Computed values

compound; space group; case; theory; remark; result
diffusion of the pair of substitutional S and a vacancy on Al sites along the Σ5 (210)[001] symmetric tilt grain boundary in L12 Al3Sc; -; -; PBEsol; not checked against measurements; "E_m along [001] 1.36 eV; E_m along [1-20] 1.52 eV; migration barrier along the easiest direction, referenced to bulk 0.01 eV; migration barrier in the easiest direction minus the bulk's, plus the segregation energy -2.20 eV"
W; Im-3m; Si migration by the vacancy mechanism, on W's site, paired with a vacancy of W; r2SCAN; not checked against measurements; "barrier to long-range 3D migration 2.02 eV; E_saddle,max (solute hops) − E_min (solute–vacancy pair) 0.35 eV; binding energy of the solute–vacancy pair (positive values mean binding) 0.40 eV"
nickel monosilicide; Pnma; Mn hopping between interstitial positions, lattice parameters b < a < c; r2SCAN; not checked against measurements; "E_m along [010] 2.45 eV; activation energy for migration within the (100) plane 2.47 eV; E_m (3D), upper bound 2.58 eV; dissolution energy of Mn at the rate-limiting saddle point (reference: bulk manganese) 3.79 eV; ΔE (true interstitial − most stable form, on a host atom's site) 1.27 eV; direct interstitial hopping barrier (no intermediate substitutional configuration) 1.21 eV"
iridium dioxide; P42/mnm; W diffusion via vacancies, substituting for Ir, as a complex with a vacant Ir site; optB86b-vdW on r²SCAN geometries; "not checked against measurements; a lower path may be missing; activation energies built on it missed their lab check"; "E_m along [001] 5.40 eV; E_saddle,max (solute hops) − E_min (solute–vacancy pair) 4.06 eV"
titanium mononitride; Fm-3m; Zn diffusion via vacancies, substituting for N, as a complex with a vacant N site; optB86b-vdW on r²SCAN geometries; "not checked against measurements; activation energies built on it missed their lab check"; "barrier to long-range 3D migration 2.77 eV; E_saddle,max (solute hops) − E_min (solute–vacancy pair) 2.13 eV"
gallium(III) nitride; -; Li hopping between interstitial positions, path: the lowest for long-range travel along one line, charge +1; PBEsol; not checked against measurements; "diffusion barrier 1.12 eV; volume of migration, defined as +∂E_m/∂p 1.6 Å3; rate of change of the diffusion barrier with equibiaxial tensile strain in the (001) plane -88 meV/%; slope of the hopping barrier versus tensile strain for uniaxial loading along [100] -30 meV/%"
the Si adatom on Si-terminated C40 NbSi2(10-11); -; top atoms shifted to the lowest form found in the cut's own cell; PBEsol; "the same calculation in r2SCAN missed its lab check on pure metals' adatoms; a lower path may exist; this form of the face wouldn't be stable in equilibrium"; barrier height for migration crosswise to [010] 0.79 eV
Zr4Al3; P6/mmm; Zr on Al's site paired with one Al vacancy; r2SCAN; "this method missed its lab check on diffusion in compounds; a lower path may exist; uses lower magnetic states in which it wasn't relaxed"; "c-axis migration barrier 5.99 eV; c-axis diffusion activation energy Q, E_f + E_m, stoichiometric composition at 300 °C 8.76 eV"
3C-silicon carbide; F-43m; migration of the N_C–V_C pair, path: the lowest for long-range travel, charge +1; PBEsol; not checked against measurements; diffusion barrier 3.60 eV
tungsten carbide; P-6m2; Co diffusion via vacancies, substituting for W, as a complex with a vacant W site; RPBE on r²SCAN geometries; "not checked against measurements; activation energies built on it missed their lab check"; "activation energy for migration within the (001) plane 3.33 eV; E_m (3D), upper bound 3.99 eV; E_saddle,max (solute hops) − E_min (solute–vacancy pair) 2.31 eV"
β-silicon nitride; -; Mn hopping between interstitial positions, path: the lowest for long-range travel along one line, charge 0; PBEsol; not checked against measurements; "diffusion barrier 0.40 eV; volume of migration, defined as +∂E_m/∂p 0.8 Å3"
ruthenium aluminide; Pm-3m; Ge diffusion via vacancies, substituting for Al, as a complex with a vacant Al site; PBEsol on r²SCAN geometries; "not checked against measurements; a structure wasn't relaxed in its final electronic state; an upper bound; activation energies built on it missed their lab check"; "barrier to long-range 3D migration 3.18 eV; E_saddle,max (solute hops) − E_min (solute–vacancy pair) 2.75 eV"
diffusion of the interstitial H along the Σ5 (210)[001] symmetric tilt grain boundary in diamond-cubic Si; -; charge state of the defect: +1; HSE06; "not checked against measurements; no finite-size charge correction"; "E_m along [001] 0.67 eV; E_m along [1-20] 0.77 eV; migration barrier along the easiest direction, referenced to bulk 0.17 eV"
dititanium nitride; P42/mnm; Au hopping between interstitial positions; RPBE on r²SCAN geometries; not checked against measurements; "E_m along [001] 0.54 eV; barrier to long-range 3D migration 1.94 eV; dissolution energy of Au at the rate-limiting saddle point (reference: bulk gold) 5.27 eV"
TiSi2; Fddd; Au migration by the interstitial mechanism, axes a < b < c; r2SCAN; not checked against measurements; "E_m along [110] 0.99 eV; barrier to long-range 3D migration 1.06 eV; dissolution energy of Au at the rate-limiting saddle point (reference: bulk gold) 4.20 eV"
metallic rhodium; -; H hopping between interstitial positions, path: the lowest for long-range travel; RPBE; -; diffusion barrier 0.37 eV
C; Fd-3m; N migration by the vacancy mechanism, path: the lowest for long-range travel, on C's site, paired with a vacancy of C, charge 0; PBEsol; -; diffusion barrier 5.01 eV
NbC; Fm-3m; Ru migration by the vacancy mechanism, on C's site, paired with a vacancy of C; HSE06 on r²SCAN geometries; "not checked against measurements; a hybrid on so coarse a k-mesh is unreliable in a metal; activation energies built on it missed their lab check"; barrier to long-range 3D migration 2.40 eV
titanium; P63/mmc; vacancy-mediated Ti self-diffusion, host-atom diffusion; RPBE on r²SCAN geometries; not checked against measurements; barrier to long-range 3D migration 0.57 eV
nickel monoaluminide; Pm-3m; Ru diffusion via vacancies, substituting for Ni, as a complex with a vacant Ni site; r2SCAN; "not checked against measurements; activation energies built on it missed their lab check"; "barrier to long-range 3D migration 3.59 eV; E_saddle,max (solute hops) − E_min (solute–vacancy pair) 3.59 eV"
cobalt disilicide; Fm-3m; Mo diffusion via vacancies, substituting for Co, as a complex with a vacant Co site; optB86b-vdW on r²SCAN geometries; "not checked against measurements; a structure wasn't relaxed in its final electronic state; an upper bound; activation energies built on it missed their lab check"; "barrier to long-range 3D migration 2.33 eV; E_saddle,max (solute hops) − E_min (solute–vacancy pair) 1.21 eV"
tungsten disilicide; I4/mmm; Cu diffusion via vacancies, substituting for Si, as a complex with a vacant Si site; r2SCAN; "not checked against measurements; activation energies built on it missed their lab check"; "activation energy for migration within the (001) plane 0.65 eV; E_m (3D), upper bound 1.89 eV; E_saddle,max (solute hops) − E_min (solute–vacancy pair) 0.65 eV"
aluminum vacancy on the aluminum-terminated (110) face of CuAl (C2/m); -; ideally cut slab, termination of lowest surface energy, bulk cell with β = 125°; PBEsol; "the same calculation in r2SCAN missed its lab check on pure metals' adatoms; a lower form of the defect may exist; this ideal face wouldn't be stable in equilibrium; the path runs obliquely to this direction"; "migration barrier parallel to [1-10] 0.67 eV; Arrhenius activation energy for diffusion (formation + migration) in direction [1-10], stoichiometric material at 300 °C 0.90 eV; barrier height for migration crosswise to [1-10] 0.67 eV; E_f + E_m, diffusion ⊥ [1-10], stoichiometric, 300 °C 0.90 eV"
pentatitanium trisilicide; P63/mcm; Ag hopping between interstitial positions; optB86b-vdW on r²SCAN geometries; not checked against measurements; "E_m along [001] 0.31 eV; barrier to long-range 3D migration 3.33 eV; dissolution energy of Ag at the rate-limiting saddle point (reference: bulk silver) 2.53 eV; ΔE (true interstitial − most stable form, on a host atom's site) 0.19 eV; direct interstitial hopping barrier (no intermediate substitutional configuration) 0.11 eV"
molybdenum; Im-3m; Fe diffusion via vacancies, substituting for Mo, as a complex with a vacant Mo site; r2SCAN; not checked against measurements; "barrier to long-range 3D migration 1.31 eV; E_saddle,max (solute hops) − E_min (solute–vacancy pair) 0.88 eV; binding energy of the solute–vacancy pair (positive values mean binding) 0.07 eV"
diffusion of the Si vacancy along the metastable form of the coincidence interface of C54 TiSi2(001) with N-terminated wurtzite AlN(000-1); -; matched at 4:9 surface cells, rotated by 0.1°, AlN strained by 2.5% and 1.9%, with a the shortest axis and c the longest; r2SCAN; "this method missed its lab check; an idealized interface; may depend on the cell's width; the clean interface may be only metastable"; "E_m along [110] 2.12 eV; migration barrier in the plane, perpendicular to [110] 2.12 eV; migration barrier along the easiest direction, referenced to bulk 1.73 eV; migration barrier in the easiest direction minus the bulk's, plus the segregation energy -0.81 eV"
diffusion of the pair of substitutional Cr and a vacancy on Al sites along the (10-14) twin boundary in corundum Al2O3; -; charge state of the defect: -3; HSE06; "not checked against measurements; no finite-size charge correction; the two grains differ in potential"; "E_m along [-12-10] 2.49 eV; E_m along [-2021] 2.34 eV; migration barrier along the easiest direction, referenced to bulk -0.63 eV"
aluminum nitride; -; Pd hopping between interstitial positions, path: the lowest for long-range travel within one plane, charge 0; HSE06; not checked against measurements; "diffusion barrier 1.13 eV; volume of migration, defined as +∂E_m/∂p 3.1 Å3; rate of change of the diffusion barrier with equibiaxial tensile strain in the (001) plane -22 meV/%; minimum strain derivative of the migration barrier over orientations, uniaxial stress along [100] (tensile strain positive) -15 meV/%; highest change in migration barrier per unit tensile strain over all orientations, uniaxial stress along [100] -4 meV/%"
tantalum mononitride; P-6m2; Co diffusion via vacancies, substituting for N, as a complex with a vacant N site; optB86b-vdW on r²SCAN geometries; "not checked against measurements; a lower path may be missing; activation energies built on it missed their lab check"; "activation energy for migration within the (001) plane 3.42 eV; E_saddle,max (solute hops) − E_min (solute–vacancy pair) 3.41 eV"
purple gold; Fm-3m; Au_Al-V_Al pair; PBEsol; the same calculation in r2SCAN missed its lab check on diffusion in compounds; "diffusion barrier 0.86 eV; sum of defect formation energy and migration barrier, stoichiometric crystal at 300 °C 3.79 eV"
Ti2CN; I41/amd; Mo migration by the vacancy mechanism, an ordered alloy, on Ti's site, paired with a vacancy of Ti; PBEsol on r²SCAN geometries; "not checked against measurements; activation energies built on it missed their lab check"; "E_m along [100] 4.77 eV; E_m (3D), upper bound 5.30 eV; E_saddle,max (solute hops) − E_min (solute–vacancy pair) 4.75 eV"
ruthenium metal; P63/mmc; Ni diffusion via vacancies, substituting for Ru, as a complex with a vacant Ru site; r2SCAN; not checked against measurements; "barrier to long-range 3D migration 2.05 eV; E_saddle,max (solute hops) − E_min (solute–vacancy pair) 1.65 eV; binding energy of the solute–vacancy pair (positive values mean binding) 0.15 eV"